DFT results

When silver monochloride (AgCl) (R3m, no. 160) is calculated with WC (remark: doubtful: it includes the strain energy of another functional's geometry), the ΔEf is -0.4 eV atom⁻¹. In experiments on AgCl (cerargyrite, Fm-3m), the formation enthalpy is -127.07 kJ/mol, or -0.65849 eV/atom (298 K).

We ran DFT-PBEsol on a thin film exposing the (110) face of TiV2Mo intermetallic (about 9 Å thick, with hafnium in place of the outermost titanium) and found that its vacuum work function is 4.4 eV.

We ran DFT-PBEsol on Fe2Zn2OTe3 (P222_1, no. 17) and found that its electronic density of states near the Fermi level (within about 0.4 eV) is 0.741 states/eV per atom and its largest on-site spin moment is 2.523 Bohr magnetons.

We ran DFT-PBEsol on Na3BaSr2AsSb2 (Amm2) and found that its direction-averaged hole mass mh (harmonic mean) is 0.228 m₀ and its mixing enthalpy with respect to P-62m Na3Ba3AsSb2 and P-62m Na3Sr3AsSb2 is 1.378 meV per atom.